Simulation summary

compound, system, theory, remark, net s spin on the atom (in its PAW sphere) [electrons], net p spin on the atom (in its PAW sphere) [electrons], net d spin on the atom (in its PAW sphere) [electrons]
amorphous InGaZnO4 cooled from the melt at 270 K/ps, "Zn atom (neighbours O at 1.88, 1.95 and 1.97 Å; nearest metal Ga at 2.98 Å; 1.95 Å from the defect) at an O vacancy (charge +1; the missing O was bonded to 2 In and 1 Zn; nearest metals Zn at 1.9 Å, In at 2.2 Å, In at 2.5 Å, Zn at 2.8 Å and Zn at 3.1 Å)", HSE06 on r²SCAN geometries, a learned potential made the glass; this form is never the stable one in HSE06, 0.028, 0.032, 0.006